Relaxed structures from a DFT study of an O vacancy near the interface of SiO2 on the polar faces of Al0.25Ga0.75N

They can include metastable forms and reference structures, such as a clean host or a free molecule. Learned potentials proposed many of the starting structures, and made any amorphous part.

A reaction's end (Al20Ga59H8N75O73Si33), relaxed in r2SCAN:
268
Lattice="11.4786 0 0 -0.4415 11.4701 0 0.8757 -0.6175 24.9292" pbc="T T T"
N 2.275 8.851 0.409
N 8.51 7.2 0.494
N 4.609 11.064 0.595
N 9.441 4.177 0.707
N 6.255 4.932 0.715
N 0.166 6.484 0.74
N 5.434 7.931 0.748
N 1.892 0.45 0.848
N 7.238 1.914 0.841
N 1.053 3.428 0.846
N 3.299 5.797 0.778
N 10.764 9.607 0.847
N 7.789 10.334 0.822
N 10.377 1.152 0.919
N 4.152 2.727 0.948
Ga 8.033 5.42 1.237
Ga 10.294 7.75 1.246
Ga 4.094 9.299 1.216
Ga 6.793 0.1 1.329
Ga 3.757 0.883 1.315
Ga 1.914 7.068 1.302
Ga 7.225 8.526 1.309
Al 1.061 10.1 1.292
Ga 9.018 2.413 1.402
Ga 5.935 3.216 1.45
Ga 2.812 4.018 1.407
Ga 11.177 4.732 1.356
Al 5.047 6.178 1.423
Al 9.482 10.879 1.431
Al 0.598 1.686 1.452
N 8.049 5.47 3.244
N 10.281 7.751 3.225
N 4.107 9.244 3.227
N 1.112 10.012 3.202
N 6.782 0.107 3.286
N 3.735 0.88 3.283
N 0.633 1.669 3.316
N 8.983 2.426 3.346
N 11.185 4.716 3.3
N 5.021 6.232 3.315
N 1.975 7.045 3.285
N 7.171 8.507 3.265
N 9.449 10.82 3.306
N 5.925 3.227 3.387
N 2.818 4.024 3.354
Ga 1.959 0.359 3.878
Ga 10.331 1.147 3.928
Ga 4.14 2.685 3.93
Ga 1.047 3.46 3.946
Ga 9.402 4.232 3.922
Al 6.337 4.988 3.923
Al 3.27 5.771 3.916
Ga 0.169 6.509 3.888
Ga 8.521 7.242 3.896
Al 5.434 8.008 3.869
Al 2.389 8.788 3.897
Ga 10.787 9.529 3.865
Ga 7.667 10.295 3.914
Ga 4.582 11.041 3.909
Ga 7.214 1.895 3.953
N 1.947 0.362 5.824
N 6.338 4.988 5.823
N 3.239 5.776 5.821
N 5.424 8.048 5.785
N 2.411 8.762 5.823
N 10.784 9.535 5.815
N 10.329 1.132 5.864
N 7.2 1.856 5.896
N 4.126 2.67 5.878
N 1.006 3.463 5.88
N 9.453 4.232 5.875
N 0.193 6.472 5.863
N 8.532 7.264 5.854
N 7.632 10.329 5.875
N 4.608 11.028 5.881
Al 1.935 7.003 6.428
Ga 9.439 10.801 6.448
Al 6.774 0.107 6.48
Ga 3.711 0.863 6.473
Ga 0.625 1.643 6.472
Ga 8.988 2.416 6.453
Ga 5.908 3.203 6.487
Ga 2.793 3.976 6.456
Al 11.193 4.715 6.455
Ga 8.091 5.48 6.519
Ga 5.022 6.264 6.499
Ga 10.311 7.764 6.462
Ga 7.185 8.525 6.497
Al 4.152 9.276 6.453
Ga 1.064 10.055 6.459
N 11.193 4.682 8.343
N 1.938 6.976 8.333
N 6.769 0.122 8.38
N 3.682 0.901 8.434
N 0.66 1.592 8.419
N 8.986 2.398 8.377
N 5.875 3.24 8.447
N 2.821 3.932 8.395
N 10.287 7.786 8.413
N 4.189 9.247 8.37
N 1.076 10.112 8.428
N 9.448 10.783 8.388
N 8.046 5.457 8.475
N 5.071 6.26 8.502
N 7.144 8.495 8.467
Al 4.127 2.689 8.944
Ga 0.126 6.477 8.946
Ga 2.391 8.776 8.917
Al 1.968 0.386 9.05
Ga 10.319 1.118 8.974
Ga 7.217 1.921 9.024
Ga 1.042 3.406 9.038
Ga 9.426 4.178 9.02
Ga 3.286 5.698 9.032
Ga 7.666 10.296 9.001
Ga 4.569 11.057 9.028
Al 6.329 4.963 9.134
Ga 8.525 7.253 9.107
Ga 10.787 9.552 9.074
Al 5.432 8.021 9.152
N 4.095 2.736 10.783
N 10.311 1.13 10.883
N 9.442 4.111 10.933
N 0.163 6.497 10.876
N 2.37 8.7 10.856
N 7.701 10.298 10.922
N 2.001 0.401 11.007
N 7.264 1.921 10.979
N 1.003 3.319 10.987
N 3.213 5.732 11.023
N 4.54 11.03 11.019
N 6.322 4.939 11.102
N 8.547 7.248 11.052
N 10.835 9.586 11.078
Al 1.886 6.965 11.182
N 5.352 8.084 11.152
Ga 6.8 0.119 11.525
Ga 3.816 1.01 11.517
Ga 11.207 4.681 11.523
Ga 9.441 10.84 11.528
Al 0.56 1.551 11.567
Al 9.028 2.378 11.56
Ga 5.829 3.087 11.576
Ga 1.184 10.06 11.565
Ga 2.758 3.902 11.655
Ga 8.169 5.412 11.664
Ga 10.341 7.749 11.748
Ga 7.228 8.544 11.684
Al 3.953 9.343 11.664
Ga 4.982 6.221 11.808
O 5.074 1.942 13.027
O 2.698 9.733 13.121
O 11.72 0.973 13.189
H 2.81 3.793 13.174
O 6.946 -0.074 13.298
O 9.307 2.135 13.256
O 11.38 5.123 13.272
H 10.548 7.859 13.262
O 8.681 5.229 13.387
O 7.542 8.907 13.456
O 4.98 6.032 13.641
O 9.096 11.036 13.736
Si 10.296 1.081 13.958
Si 7.514 10.402 14.037
Si 10.073 5.22 14.194
Si 5.198 2.22 14.641
O 3.238 7.661 14.649
Si 3.004 9.251 14.691
O 6.37 3.368 14.778
O 4.411 9.981 14.937
Si 4.125 6.332 14.973
O 3.715 2.662 15.121
O 10.149 3.998 15.25
O 10.072 6.54 15.174
O 2.998 5.187 15.256
O 10.609 1.444 15.503
O 5.592 0.968 15.578
O 6.943 10.459 15.563
O 1.144 3.21 15.694
Si 2.688 3.698 15.812
O 1.874 9.54 15.817
O 7.724 5.567 15.891
Si 5.391 10.868 15.868
Si 11.057 2.934 16.02
Si 7.105 4.047 16.064
Si 8.924 6.642 16.287
O 5.02 6.554 16.354
O 8.614 8.236 16.547
O 10.894 9.649 16.647
O 8.127 2.995 16.753
O 5.912 4.234 17.151
Si 0.945 9.37 17.153
O 3.002 3.697 17.378
Si 9.452 9.374 17.362
O 4.939 10.486 17.367
O 10.612 3.025 17.595
Si 5.562 5.727 17.675
O 9.443 6.124 17.737
O 8.581 10.721 17.654
O 1.029 7.893 17.873
Si 9.058 2.933 18.084
O 1.423 10.499 18.24
O 6.895 6.239 18.508
Si 3.101 4.541 18.728
O 4.365 5.564 18.742
O 8.833 1.568 18.901
O 1.778 5.463 18.892
Si 8.414 5.763 18.933
O 9.869 8.894 18.857
Si 4.922 10.94 18.918
Si 8.447 0.005 18.992
O 4.462 0.82 19.049
O 8.567 4.133 19.102
O 6.876 -0.11 19.235
Si 1.36 6.996 19.213
Si 1.686 -0.45 19.783
O 3.35 3.365 19.803
O 4.426 9.671 19.825
O 2.643 7.697 19.895
O 2.162 1.071 20.075
Si 3.625 1.792 20.064
Si 9.954 9.825 20.196
O 11.172 10.877 20.172
O 8.913 6.482 20.283
O 11.584 6.85 20.253
O 8.65 10.757 20.294
Si 3.236 8.967 20.694
H 7.65 3.738 20.815
O 2.073 10.082 20.796
H 6.112 3.685 21.144
Si 10.203 7.106 21.059
O 10.075 8.698 21.324
O 4.553 1.908 21.385
O 6.963 4.055 21.423
O 5.682 -0.337 22.174
O 3.525 8.409 22.207
Si 5.305 1.162 22.605
O 10.112 6.445 22.56
O 5.892 8.467 23.237
O 6.527 1.948 23.313
O 11.628 4.296 23.349
O 2.925 5.438 23.273
O 10.243 1.981 23.362
O 5.219 4.127 23.371
O 8.891 4.211 23.442
O 7.397 6.205 23.414
O 1.24 7.556 23.358
O 1.526 0.929 23.501
Ga 7.043 3.809 23.492
O 8.684 8.298 23.541
Si 2.574 8.429 23.541
O 7.687 10.804 23.515
O 2.139 9.989 23.573
Ga 5.959 10.235 23.55
O 10.295 10.375 23.574
O 4.095 0.858 23.707
Ga 1.18 5.745 23.711
Si 8.952 6.707 23.679
Si 10.299 3.515 23.826
Ga 11.263 0.607 23.873
Si 4.38 5.359 23.916
Si 6.048 7.05 23.912
Si 2.743 0.049 24.024
Si 8.845 9.826 23.974
H 8.061 1.294 24.744
H 1.923 2.779 24.751
H 11.587 9.034 24.751
H 5.093 2.181 24.863

A reaction's end (Al20Ga59H8N75O73Si33), relaxed in r2SCAN:
268
Lattice="11.4786 0 0 -0.4415 11.4701 0 0.8757 -0.6175 24.9292" pbc="T T T"
N 2.276 8.851 0.409
N 8.517 7.211 0.495
N 4.618 11.067 0.597
N 9.427 4.18 0.685
N 6.259 4.92 0.747
N 3.313 5.783 0.741
N 0.173 6.475 0.726
N 5.432 7.935 0.731
N 7.237 1.917 0.85
N 1.055 3.424 0.845
N 7.797 10.341 0.829
N 1.895 0.445 0.865
N 10.386 1.153 0.924
N 10.767 9.605 0.851
N 4.159 2.728 0.956
Ga 8.049 5.433 1.248
Ga 10.305 7.747 1.241
Ga 4.101 9.298 1.207
Ga 6.798 0.098 1.336
Ga 3.761 0.878 1.316
Ga 11.172 4.727 1.342
Ga 1.926 7.056 1.283
Ga 7.218 8.533 1.307
Al 1.063 10.096 1.298
Ga 9.024 2.415 1.397
Ga 2.813 4.021 1.401
Al 5.041 6.194 1.414
Al 9.489 10.88 1.438
Al 0.604 1.685 1.461
Ga 5.936 3.197 1.492
N 8.051 5.472 3.244
N 10.287 7.748 3.22
N 4.11 9.245 3.224
N 1.115 10.009 3.206
N 6.786 0.107 3.292
N 3.739 0.879 3.287
N 0.637 1.669 3.322
N 8.985 2.426 3.343
N 2.821 4.024 3.349
N 11.184 4.713 3.289
N 5.023 6.233 3.307
N 1.981 7.04 3.271
N 7.173 8.508 3.264
N 9.454 10.819 3.311
N 5.928 3.226 3.41
Ga 1.963 0.356 3.88
Ga 10.335 1.148 3.93
Ga 4.136 2.682 3.938
Ga 1.048 3.461 3.944
Ga 9.405 4.231 3.923
Al 6.338 4.993 3.929
Al 3.273 5.77 3.913
Ga 0.174 6.506 3.88
Ga 8.526 7.245 3.895
Al 5.436 8.01 3.867
Al 2.393 8.784 3.893
Ga 10.791 9.527 3.868
Ga 7.671 10.295 3.917
Ga 4.584 11.039 3.912
Ga 7.221 1.891 3.963
N 1.949 0.36 5.825
N 6.34 4.99 5.825
N 3.242 5.775 5.818
N 5.426 8.047 5.784
N 2.414 8.759 5.82
N 10.787 9.533 5.817
N 10.331 1.132 5.866
N 7.203 1.855 5.902
N 4.127 2.67 5.883
N 1.008 3.464 5.878
N 9.454 4.232 5.874
N 0.196 6.47 5.857
N 8.536 7.264 5.853
N 7.634 10.329 5.877
N 4.61 11.027 5.883
Al 1.937 7.002 6.426
Al 6.776 0.105 6.484
Ga 3.712 0.86 6.476
Ga 0.628 1.643 6.473
Ga 8.992 2.416 6.457
Ga 5.91 3.203 6.488
Ga 2.793 3.977 6.457
Al 11.195 4.715 6.455
Ga 8.094 5.481 6.52
Ga 5.023 6.265 6.501
Ga 10.315 7.762 6.462
Ga 7.187 8.524 6.498
Al 4.153 9.274 6.454
Ga 1.067 10.053 6.46
Ga 9.442 10.8 6.45
N 11.195 4.682 8.342
N 1.939 6.975 8.33
N 6.771 0.12 8.383
N 3.683 0.9 8.434
N 0.661 1.591 8.419
N 8.988 2.397 8.379
N 5.877 3.239 8.446
N 2.822 3.932 8.395
N 10.289 7.785 8.413
N 4.19 9.245 8.37
N 1.078 10.111 8.428
N 9.45 10.781 8.39
N 8.048 5.457 8.475
N 5.072 6.259 8.501
N 7.145 8.494 8.467
Al 4.128 2.688 8.943
Ga 0.129 6.476 8.948
Ga 2.392 8.774 8.919
Ga 10.321 1.117 8.976
Ga 7.219 1.92 9.026
Ga 1.042 3.404 9.039
Ga 9.428 4.178 9.021
Ga 3.286 5.698 9.032
Ga 7.668 10.295 9.004
Ga 4.571 11.056 9.03
Al 1.97 0.385 9.053
Al 6.331 4.963 9.134
Ga 8.527 7.253 9.108
Ga 10.789 9.551 9.077
Al 5.433 8.02 9.153
N 4.096 2.736 10.781
N 10.31 1.128 10.883
N 9.443 4.11 10.933
N 0.164 6.496 10.877
N 2.371 8.698 10.857
N 7.702 10.297 10.925
N 2.002 0.401 11.008
N 7.263 1.92 10.981
N 1.002 3.317 10.986
N 3.212 5.73 11.022
N 4.541 11.029 11.018
N 6.324 4.937 11.099
N 8.548 7.248 11.053
N 10.837 9.585 11.081
Al 1.887 6.964 11.187
N 5.352 8.083 11.151
Ga 6.8 0.117 11.528
Ga 3.818 1.01 11.524
Ga 11.207 4.679 11.524
Ga 9.442 10.838 11.533
Al 0.559 1.548 11.57
Al 9.029 2.376 11.561
Ga 5.828 3.086 11.575
Ga 1.187 10.061 11.572
Ga 2.758 3.899 11.652
Ga 8.169 5.411 11.663
Ga 7.228 8.544 11.688
Al 3.955 9.343 11.661
Ga 4.982 6.218 11.803
Ga 10.342 7.748 11.75
O 5.061 1.933 13.023
O 2.692 9.747 13.117
O 11.714 0.961 13.189
H 2.808 3.787 13.17
O 6.94 -0.073 13.301
O 9.306 2.129 13.256
O 11.38 5.121 13.273
H 10.546 7.857 13.265
O 8.68 5.227 13.384
O 7.529 8.906 13.461
O 4.981 6.016 13.633
O 9.087 11.031 13.743
Si 10.292 1.075 13.962
Si 7.504 10.401 14.044
Si 10.071 5.214 14.194
Si 5.185 2.214 14.637
O 3.233 7.655 14.606
Si 2.997 9.244 14.681
O 6.364 3.356 14.766
O 4.404 9.968 14.941
Si 4.11 6.324 14.953
O 3.704 2.664 15.114
O 10.142 3.987 15.241
O 2.976 5.187 15.23
O 10.072 6.532 15.176
O 10.608 1.437 15.505
O 5.569 0.961 15.575
O 6.926 10.46 15.569
O 1.134 3.207 15.702
Si 2.676 3.701 15.801
O 1.868 9.515 15.81
O 7.724 5.553 15.886
Si 5.373 10.864 15.875
Si 11.045 2.929 16.027
Si 7.104 4.032 16.053
O 4.994 6.55 16.341
Si 8.919 6.635 16.286
O 8.605 8.231 16.529
O 10.893 9.628 16.641
O 8.114 2.972 16.739
O 5.9 4.231 17.13
Si 0.942 9.355 17.149
O 3.009 3.723 17.363
Si 9.447 9.36 17.353
O 4.908 10.491 17.372
O 10.595 3.027 17.594
Si 5.563 5.723 17.649
O 8.586 10.709 17.646
O 9.437 6.136 17.741
O 1.034 7.886 17.884
Si 9.036 2.931 18.085
O 1.426 10.489 18.226
O 6.888 6.256 18.475
Si 3.104 4.539 18.726
O 4.377 5.569 18.745
O 9.861 8.875 18.848
O 8.834 1.554 18.886
O 1.792 5.47 18.906
Si 8.4 5.749 18.927
Si 4.92 10.932 18.93
Si 8.45 -0.002 18.982
O 4.463 0.806 19.1
O 8.538 4.135 19.07
O 6.881 -0.139 19.221
Si 1.35 6.995 19.23
Si 1.679 -0.437 19.758
O 3.353 3.367 19.794
O 4.443 9.642 19.83
O 2.613 7.709 19.942
O 2.115 1.098 20.011
Si 3.594 1.792 20.076
Si 9.951 9.807 20.184
O 11.174 10.85 20.159
O 8.887 6.483 20.278
O 11.565 6.826 20.253
O 8.649 10.742 20.285
H 5.119 6.073 20.572
Si 3.23 8.99 20.71
O 2.101 10.14 20.788
H 5.976 7.3 20.888
Si 10.182 7.09 21.054
O 5.688 6.457 21.251
O 10.07 8.685 21.317
O 4.411 1.872 21.457
O 5.735 -0.303 22.149
O 3.528 8.469 22.233
Si 5.294 1.173 22.601
O 10.09 6.442 22.563
O 2.93 5.365 23.246
O 5.935 8.502 23.23
O 6.505 1.984 23.309
O 5.311 4.205 23.27
O 11.586 4.306 23.326
O 1.261 7.526 23.345
O 10.262 1.959 23.359
O 8.833 4.121 23.385
O 1.562 0.949 23.513
O 7.424 6.213 23.453
O 8.692 8.335 23.534
Ga 5.975 10.268 23.548
O 7.704 10.846 23.538
Si 2.565 8.434 23.553
O 2.073 9.979 23.601
O 10.316 10.38 23.582
Ga 7.035 3.79 23.694
Ga 1.193 5.715 23.694
Si 8.956 6.755 23.688
O 4.144 0.781 23.754
Si 10.27 3.499 23.795
Ga 11.298 0.607 23.876
Si 4.401 5.374 23.863
Si 6.043 7.058 23.863
Si 2.751 0.035 24.042
Si 8.857 9.857 23.983
H 8.06 1.288 24.753
H 1.928 2.763 24.75
H 11.588 9.045 24.756
H 5.112 2.161 24.871

A reaction's end (Al20Ga59H8N75O73Si33), relaxed in r2SCAN:
268
Lattice="11.4786 0 0 -0.4415 11.4701 0 0.8757 -0.6175 24.9292" pbc="T T T"
N 2.313 8.806 0.429
N 8.606 7.197 0.524
N 5.532 7.847 0.592
N 9.437 4.118 0.666
N 6.289 4.87 0.744
N 3.315 5.738 0.713
N 0.199 6.413 0.711
N 4.624 11.177 0.675
N 1.052 3.359 0.84
N 10.799 9.547 0.85
N 7.767 10.273 0.836
N 1.896 0.387 0.851
N 10.381 1.065 0.912
N 7.256 1.883 0.858
N 4.148 2.709 0.96
Ga 4.191 9.271 0.952
Ga 11.181 4.67 1.342
Ga 8.076 5.375 1.254
Al 5.068 6.171 1.326
Ga 1.95 7.031 1.288
Ga 10.371 7.696 1.272
Al 1.102 10.042 1.294
Ga 6.803 0.088 1.402
Ga 3.729 0.881 1.376
Al 0.601 1.619 1.443
Ga 9.043 2.36 1.397
Ga 2.802 3.983 1.413
Ga 7.224 8.456 1.352
Al 9.491 10.801 1.437
Ga 5.938 3.158 1.484
N 8.07 5.437 3.236
N 10.314 7.708 3.235
N 4.145 9.213 3.175
N 1.129 9.976 3.206
N 6.807 0.079 3.329
N 3.733 0.859 3.323
N 0.638 1.628 3.309
N 9 2.388 3.341
N 11.194 4.676 3.285
N 5.034 6.208 3.252
N 1.996 7.006 3.264
N 7.192 8.465 3.28
N 9.461 10.768 3.308
N 5.936 3.196 3.404
N 2.826 3.994 3.352
Al 5.432 7.983 3.848
Ga 1.961 0.319 3.892
Ga 10.342 1.103 3.929
Ga 1.054 3.419 3.942
Ga 9.42 4.192 3.925
Al 6.342 4.972 3.906
Al 3.294 5.743 3.897
Ga 0.199 6.465 3.887
Ga 8.55 7.205 3.904
Al 2.436 8.759 3.861
Ga 10.815 9.49 3.875
Ga 7.684 10.257 3.936
Ga 4.585 10.987 3.894
Ga 7.233 1.87 3.975
Ga 4.146 2.659 3.951
N 1.952 0.334 5.833
N 6.349 4.968 5.808
N 3.256 5.75 5.805
N 5.436 8.018 5.773
N 2.428 8.734 5.803
N 10.797 9.505 5.82
N 10.337 1.102 5.865
N 7.212 1.835 5.909
N 4.135 2.65 5.891
N 1.014 3.434 5.875
N 9.463 4.204 5.873
N 0.21 6.44 5.858
N 8.549 7.235 5.854
N 7.645 10.3 5.886
N 4.618 11.002 5.878
Al 1.953 6.979 6.417
Al 4.163 9.249 6.443
Al 6.78 0.08 6.481
Ga 3.721 0.834 6.472
Ga 0.634 1.616 6.478
Ga 9.002 2.389 6.461
Ga 5.918 3.186 6.489
Ga 2.799 3.956 6.455
Al 11.204 4.687 6.457
Ga 8.1 5.453 6.518
Ga 5.033 6.242 6.496
Ga 10.328 7.734 6.464
Ga 7.193 8.494 6.496
Ga 1.082 10.021 6.456
Ga 9.453 10.771 6.457
N 11.199 4.661 8.343
N 1.947 6.956 8.322
N 6.777 0.102 8.381
N 3.687 0.881 8.433
N 0.665 1.574 8.423
N 8.995 2.38 8.381
N 5.882 3.225 8.445
N 2.824 3.915 8.393
N 10.297 7.765 8.412
N 4.197 9.226 8.363
N 1.085 10.089 8.424
N 9.458 10.762 8.394
N 8.052 5.437 8.474
N 5.078 6.241 8.496
N 7.152 8.474 8.464
Al 4.131 2.671 8.938
Ga 0.137 6.457 8.945
Ga 2.4 8.755 8.914
Al 1.973 0.364 9.049
Ga 10.326 1.098 8.98
Ga 7.223 1.904 9.023
Ga 1.047 3.387 9.045
Ga 9.433 4.161 9.027
Ga 3.292 5.681 9.03
Ga 7.674 10.276 9.002
Ga 4.575 11.037 9.023
Al 6.335 4.947 9.137
Ga 8.533 7.235 9.106
Al 5.439 8.003 9.148
Ga 10.798 9.531 9.079
N 4.097 2.723 10.777
N 2.376 8.682 10.85
N 10.311 1.116 10.885
N 9.444 4.101 10.942
N 0.168 6.484 10.873
N 7.705 10.286 10.923
N 1.999 0.385 11.004
N 7.265 1.911 10.976
N 1.002 3.305 10.995
N 3.217 5.718 11.019
N 8.55 7.24 11.049
N 4.541 11.018 11.018
N 6.323 4.931 11.104
N 5.356 8.076 11.143
N 10.842 9.572 11.082
Al 1.89 6.95 11.182
Ga 6.803 0.109 11.52
Ga 3.812 0.997 11.5
Ga 11.209 4.671 11.535
Ga 9.446 10.826 11.533
Al 0.559 1.533 11.573
Al 9.029 2.364 11.561
Ga 5.83 3.079 11.579
Ga 1.192 10.044 11.583
Ga 2.762 3.889 11.654
Ga 8.169 5.406 11.667
Ga 10.344 7.735 11.748
Ga 7.23 8.535 11.687
Al 3.955 9.329 11.652
Ga 4.983 6.217 11.807
O 5.081 1.982 13.036
O 2.654 9.733 13.106
O 11.71 0.942 13.189
H 2.817 3.788 13.173
O 6.936 -0.071 13.293
O 9.306 2.123 13.255
O 11.375 5.152 13.275
H 10.542 7.851 13.264
O 8.678 5.273 13.392
O 7.521 8.906 13.46
O 4.974 6.09 13.64
O 9.079 11.028 13.76
Si 10.29 1.071 13.968
Si 7.492 10.401 14.044
Si 10.068 5.246 14.201
Si 5.198 2.283 14.644
O 3.25 7.72 14.691
Si 2.966 9.3 14.691
O 6.356 3.44 14.783
O 4.345 10.09 14.912
Si 4.127 6.376 14.982
O 3.714 2.709 15.136
O 10.132 3.998 15.222
O 2.987 5.234 15.227
O 10.079 6.549 15.206
O 10.618 1.456 15.503
O 5.622 1.038 15.573
O 6.889 10.459 15.56
O 1.137 3.244 15.666
Si 2.674 3.751 15.8
O 1.822 9.595 15.802
O 7.732 5.587 15.92
Si 5.354 10.932 15.853
Si 11.053 2.956 16.007
Si 7.1 4.075 16.087
Si 8.921 6.668 16.312
O 5.025 6.572 16.361
O 8.586 8.264 16.524
O 10.839 9.701 16.634
O 8.119 3.001 16.741
Si 0.888 9.42 17.133
O 5.911 4.262 17.179
Si 9.4 9.407 17.348
O 4.859 10.584 17.347
O 2.961 3.787 17.369
O 10.614 3.073 17.575
O 8.522 10.745 17.635
Si 5.559 5.756 17.699
O 9.431 6.204 17.782
O 0.974 7.938 17.835
Si 9.058 2.97 18.074
O 1.352 10.527 18.247
O 6.885 6.273 18.537
Si 3.06 4.621 18.725
O 4.336 5.626 18.743
O 9.813 8.925 18.848
Si 5.311 -0.405 18.889
O 8.884 1.593 18.877
O 1.747 5.557 18.903
Si 8.404 0.066 18.959
Si 8.4 5.773 18.962
O 4.387 0.921 19.075
O 8.555 4.16 19.067
O 6.825 0.03 19.167
Si 1.322 7.089 19.194
Si 1.605 -0.392 19.777
O 3.245 3.444 19.802
O 4.409 9.783 19.796
O 2.59 7.835 19.857
O 2.018 1.154 19.986
Si 3.484 1.87 20.056
Si 9.86 9.851 20.187
O 11.112 10.86 20.215
O 8.923 6.433 20.344
O 11.563 6.982 20.259
O 8.563 10.789 20.269
Si 3.211 9.092 20.651
O 2.069 10.221 20.811
Si 10.177 7.156 21.062
O 9.905 8.73 21.334
O 4.268 1.929 21.461
H 5.418 7.681 21.768
O 6.17 7.137 22.027
O 5.789 -0.166 22.109
O 3.63 8.514 22.125
Si 5.194 1.254 22.571
O 10.212 6.591 22.626
O 5.434 4.591 23.198
O 1.551 7.273 23.232
O 6.308 2.138 23.339
O 8.827 3.947 23.308
O 11.474 4.255 23.252
O 10.269 1.816 23.38
O 2.735 4.561 23.383
O 1.522 0.746 23.455
Si 2.742 8.304 23.524
O 7.692 10.84 23.512
O 7.61 6.039 23.551
H 4.117 6.643 23.594
Si 6.593 7.424 23.585
O 8.316 8.228 23.56
O 2.139 9.826 23.613
O 10.251 10.181 23.609
Ga 5.9 10.53 23.636
O 4.104 0.712 23.721
Ga 7.037 3.896 23.696
Ga 1.203 5.523 23.684
Si 10.247 3.37 23.771
Si 9.076 6.671 23.755
O 5.632 8.744 23.793
Ga 11.275 0.438 23.872
Si 4.129 5.17 23.851
Si 2.745 -0.093 24.022
Si 8.756 9.795 24.012
H 1.962 2.757 24.744
H 8.1 1.256 24.763
H 11.623 8.987 24.756
H 5.131 2.114 24.875
